Calculated properties

Q: What does SG4 give for ScGaN2 in Cm?
A: The computed band gap is 1.82 eV.

Task: estimate the HSE06 result for the (110) surface of MgNiN in P4/mmm (8.8 Å film).
Answer: computed band gap 0.00 eV

Q: What does r2SCAN give for VWMo2Si8 in Cmm2?
A: The computed band gap is 0.00 eV.

Task: estimate the HSE06 result for the (010) face of HgCd2SeTe2 in No. 36 (11.7 Å thick).
Answer: computed band gap 1.65 eV